First-principles data

Within r2SCAN+U, Cu₃Y₂O₆ in P6/mmm is found to have a V/N of 16.6 Å³ per atom.
BeHgTe₂ in I-42d was studied in r2SCAN's bands and phonons, by Fröhlich's formula, where its Fröhlich coupling constant α of the more strongly coupled carrier (r2SCAN phonons) equals 0.9.
The (0001) facet of Hg₃AsS₄Cl in P6₃mc was studied in r2SCAN+rVV10 (remark: may be polar), where its surface energy σ equals 0.26 J/m2.
MoY₂N₃ in C2/m was studied in r2SCAN, where its magnetic moment equals 0.00 Bohr magnetons per atom.